HF<sub>2</sub>⁻ attack on the Ge-Ge bond of Ge(OGeH<sub>3</sub>)<sub>3</sub>-GeH<sub>3</sub> in aqueous solution (cluster model of native-oxide-covered germanium) (associative attack at 1 molar etchant, with 3 more water molecules included explicitly) was studied in LC-ωPBE-D3(BJ)/SMD//B3LYP-D4 (remark: this method missed its lab check; no saddle was found, so a constrained structure stands in for it), where its G(TS2) − G(separated reactants) for the Ge–Ge bond-breaking step at 25 °C equals 160.5 kJ/mol.
Within r²SCAN-D4/SMD//B3LYP-D4, aqueous-phase Y–O bond breaking by the HF<sub>2</sub>⁻ anion in yttrium silicate modeled by the Y(OH)<sub>2</sub>(H<sub>2</sub>O)-OSi(OH)<sub>3</sub> cluster (microsolvated by 3 extra waters, 1 mol/L etchant, metal binds the entering ligand first) (remark: this method missed its lab check; includes the metal's uptake of water; the metal may hold too few waters; forms with a further bridge, which can be much lower, were left out) is found to have a Gibbs free energy of TS2 (Y–F bond formation) relative to the separated reactants at 25 °C of -85.6 kJ/mol and a free energy at 25 °C of the third activated complex (cleavage of the Y-O bond) with the separated reactants taken as zero of -85.9 kJ/mol.
B–N bond cleavage in B(NH<sub>2</sub>)<sub>2</sub>–NHB(NH<sub>2</sub>)<sub>2</sub> (cluster model of BN) by aqueous HF (associative attack at 1 molar etchant, with 3 more water molecules included explicitly) was studied in ωB97M-V/C-PCM//B3LYP-D4 (remark: this method missed its lab check; in ωB97M-V/SMD it lies below a neighboring minimum, so is no barrier from that side), where its Gibbs free energy change from the isolated reactants to the second transition state (hydrogen transfer) at 25 °C equals 32.0 kJ/mol and its Gibbs free energy change at 25 °C from the isolated reactants to the third transition state (transfer of hydrogen) equals 30.3 kJ/mol.
the aqueous cleavage of the Si-H bond of SiH2(OH)-H by F⁻ (3 further explicit waters, etchant at 1 mol/L, associative path) was studied in DLPNO-CCSD(T)/CBS//B3LYP-D4 plus ωB97M-V/SMD solvation (remark: this method missed its lab check; no saddle was found, so a constrained structure stands in for it; in ωB97M-V/SMD it lies below a neighboring minimum, so is no barrier from that side), where its free energy of the second transition state (Si–H bond breaking) relative to the isolated reactants at 25 °C equals 87.0 kJ/mol.